Calculated properties

We ran HSE06 hybrid DFT on monoclinic NaRaBO3 (space group C2/m) and found that its theoretical band gap is 5.2 eV. We ran HSE06 hybrid DFT on BeGa2I4 (space group Cm) and found that its theoretical band gap is 2.8 eV.